First-principles data

When trigonal CsSb(AsO₄)₂ in P-3 is calculated with hybrid DFT (HSE06), the theoretical band gap E_g is 4.44 eV.
We ran hybrid DFT (HSE06) on hexagonal NaTaO₂ in P6₃/mmc and found that its theoretical band gap E_g is 2.35 eV.
When orthorhombic PdRhIrS₄ in Imma is calculated with hybrid DFT (HSE06), the theoretical band gap E_g is 0.00 eV.
We ran DFT (r2SCAN) on FeAl5 in I4/mcm and found that its theoretical band gap E_g is 0.00 eV.
When monoclinic BiGaRh₂S₆ in P2₁/m is calculated with hybrid DFT (HSE06), the theoretical band gap E_g is 1.62 eV.
When rhombohedral EuZr₄S₈ in R-3m is calculated with hybrid DFT (HSE06), the theoretical band gap E_g is 0.00 eV.
We ran DFT (r2SCAN) on rhombohedral Sr₃Pb(CO₃)₄ in R32 and found that its theoretical band gap E_g is 4.67 eV.
When monoclinic CsTi₃O(PO₄)(P₂O₇)₂ in Cm is calculated with hybrid DFT (HSE06), the theoretical band gap E_g is 4.64 eV.
When orthorhombic Ag₂SnTeS₂ in Cmc2₁ is calculated with hybrid DFT (HSE06), the theoretical band gap E_g is 1.11 eV.
We ran r2SCAN+U on RbVP2O7 in P21/c and found that its theoretical band gap E_g is 1.50 eV.
We ran r2SCAN+rVV10 on orthorhombic BaAtCl in Pnma and found that its theoretical band gap E_g is 3.73 eV.
When orthorhombic CaNiSnO(PO₄)₂ in Pnma is calculated with hybrid DFT (HSE06), the theoretical band gap E_g is 4.52 eV.
When tetragonal CsK₂OI in P4/mmm is calculated with hybrid DFT (HSE06), the theoretical band gap E_g is 1.67 eV.
We ran hybrid DFT (HSE06) on cubic K₄HgPu₃O₁₂ in Im-3m and found that its theoretical band gap E_g is 1.46 eV.
We ran hybrid DFT (HSE06) on monoclinic Na₄Fe₂O₅ in P2₁/c and found that its theoretical band gap E_g is 3.71 eV.
We ran hybrid DFT (HSE06) on monoclinic NaYb(SO₄)F in C2/c and found that its theoretical band gap E_g is 1.90 eV.